1. TaNbO4 [Pmn21], at 5 GPa: PBEsol calculated bandgap 0.00 eV
2. Nb5NiPtTi [Pmm2, no. 25], ε_biax = -0.75% in the (100) plane: r²SCAN+SOC calculated bandgap 0.00 eV
3. GaAlN2 [Cm], -0.75% biaxial strain in the (100) plane: PBEsol calculated bandgap 3.01 eV
4. AsCsNaRb [P6_3mc, no. 186], 4 GPa: TASK calculated bandgap 2.33 eV
5. Mg2O8Ta3 [C2/m, no. 12]: r²SCAN (remark: doubtful: a missing or small moment may come from starting with too little spin, or none) calculated bandgap 0.00 eV
6. C2N4O4Se3 [C2/c, no. 15]: rVV10 calculated bandgap 0.89 eV
7. Ba2CuPt3Sn4 [P-4m2, no. 115], 1.5 GPa: r²SCAN calculated bandgap 0.00 eV
8. GeO5Pb3 [P-43m, no. 215]: HSE06 calculated bandgap 2.46 eV
9. BiCd2Cs2Sb [P4mm, no. 99]: HSE06 calculated bandgap 0.00 eV
10. AuCl4K5 [C2/m, no. 12]: revTPSS calculated bandgap 3.48 eV
11. β-silver gallium oxide, ε_biax = -0.5% in the (100) plane: PBEsol calculated bandgap 0.24 eV; vs experimental value: unstrained AgGaO2 (β, cristobalite structure, Pna21): band gap = 2.18 eV
12. Al5NbTi6 [Cmmm, no. 65], ε_biax = +2.4% in the (010) plane: rVV10 calculated bandgap 0.00 eV